Computed values

We ran HSE06 ΔSCF on r2SCAN+rVV10 geometries on an N atom (in a molecule with no bond to the surface; bonded to 2 C; accepting an H bond from O) of intact adsorbed 1,2,4-triazole on SiO2 (amorphous, 4.1 surface OH per nm²) (θ = 0.69 nm⁻²) (remark: not checked against measurements; one small patch, and a learned potential made the glass; the surface is metastable, as it has a lower form) and found that its core-level N 1s binding-energy shift (relative to N bonded to 2 C in gaseous triazole) is 0.32 eV.